formula  space group  case  theory  remark  result
interstitial Cl in amorphous In-Ga oxide (In:Ga = 2:1)  -  at a site where it rests at charge -1 as a chloride ion, with Cl bonded to In at 2.61 Å, In at 2.61 Å, In at 2.89 Å, Fermi level at the conduction band minimum, against ½Cl2  HSE06 (relaxed in HSE06)  a learned potential made the glass; not checked against measurements; one site in one model  E^f (q = -1) -0.08 eV
the gas-phase dissociative ionization e⁻ + nOctSH → CH3CH2CH2CH2CH2CH2CH2CHSH + H⁺ + 2 e⁻  -  parent molecule: 1-octanethiol  ωB97M-V//ωB97X-D3(BJ)  not checked against measurements  minimum energy thermochemically required for the reaction at 0 K 17.41 eV
F_i defect in amorphous In-Zn oxide, cation ratio In:Zn = 1:2  -  at a site where it rests at charge -1 as a fluoride ion, with F bonded to Zn at 2.08 Å, Zn at 2.26 Å, Zn at 2.29 Å, Zn at 2.31 Å, Fermi level at the conduction band minimum, against ½F2  HSE06 hybrid DFT  a learned potential made the glass; not checked against measurements; one site in one model  E^f (q = -1) -2.69 eV
alpha-Ga2O3  R-3c  Mn on Ga's site  DD-RSH-CAM  less sure for a partly filled d or f shell; the host's gap may be too wide; this method missed its lab check  (+1/0) thermodynamic transition level above the valence band edge 2.48 eV; (+1/0) thermodynamic transition level below the conduction band edge 3.42 eV; (0/-1) thermodynamic transition level above the valence band edge 3.73 eV; (0/-1) thermodynamic transition level below the conduction band edge 2.18 eV
melt-quenched amorphous InGaZnO4 (quench rate 3 K/ps)  -  In atom (bonded to 6 O; 3.16 Å from the defect) at interstitial H (charge +1; as a hydroxyl; nearest metals Zn at 2.3 Å, Ga at 2.4 Å, Zn at 2.4 Å, In at 2.6 Å and Zn at 2.7 Å)  LAK on r2SCAN geometries  such values missed their lab check, which had only other elements; a learned potential made the glass  ¹¹⁵In quadrupolar coupling constant C_Q 225 MHz
a regular Al-O bond near the interface of amorphous Al2O3 on bixbyite In2O3(001)  -  0.4 Å into the amorphous Al2O3 from interface 1, total charge 0, reaction: Al-O + H2O → Al-OH + H-O  r2SCAN+rVV10  one path at one site in one model; the bonds that change differ from those named; not checked against measurements  forward reaction barrier 1.24 eV; activation energy for the reverse reaction, E_a,r 0.95 eV; reaction energy, ΔE 0.29 eV
alpha-gallium mononitride  -  vacant gallium site next to a boron dopant on a gallium site, defect charge 0, electron spin 3/2, point symmetry ~C1  DD-PBE0 on HSE06 geometries  -  N↑ − N↓ summed over all B atoms -0.01 electrons; N↑ − N↓ summed over all Ga atoms -0.02 electrons; N↑ − N↓ summed over all N atoms 3.03 electrons
bare RuAl(110)  -  N atom (in C11H22HfN3; bonded to 2 C and Hf, and to Ru of the surface) of reacted HfCp(NMe2)3 (split into C11H22HfN3 (on Al and Ru) and H (on Ru)), coverage 1.00 per nm²  r2SCAN+rVV10  other products may be lower  N–C bond length 1.47 Å; N–Hf bond length 2.18 Å; distance from adsorbate N to the bonded surface Ru atom 2.21 Å; height relative to the topmost heavy atom of the surface before adsorption 2.5 Å